Simulation summary

Task: estimate the DFT (PBEsol) result for ZrSiC2 (P63mc) (-3% biaxial strain in the (10-10) plane, other dimensions held).
Answer: avg. NN distance r_NN 1.912 Å, min. Si–1NN distance 1.822 Å and maximum distance from Si to its first-shell neighbors 1.984 Å

Q: What does r2SCAN meta-GGA give for TiPtSiGe (Pmn2_1) (+3% [100] uniaxial strain, lateral dimensions fixed)?
A: The avg. NN distance r_NN is 2.568 Å, the min. Ge–1NN distance is 2.573 Å and the maximum distance from Ge to its first-shell neighbors is 2.738 Å.

Task: estimate the rev-vdW-DF2 result for NiBN2 (P-6m2) (cell parameters taken from FeBN2).
Answer: avg. NN distance r_NN 1.630 Å and mean Ni-site bond distance (CN = 3) 1.630 Å

Task: estimate the DFT (PBEsol) result for a freestanding sheet of molybdenum diselenide (MoSe2) (biaxial strain ε_∥ = -1%).
Answer: avg. NN distance r_NN 2.509 Å, thickness between the outermost atoms 3.353 Å, min. Se–1NN distance 2.509 Å and maximum distance from Se to its first-shell neighbors 2.509 Å